Computed values

Cd2Ga2Sn3 (space group C2/c), P-1 order with 75% unlike pairs; PBEsol+D3 (remark: doubtful: it includes the strain energy of another functional's geometry); total energy with respect to the P-1 configuration with 50% unlike-atom pairs: -7.205 meV atom⁻¹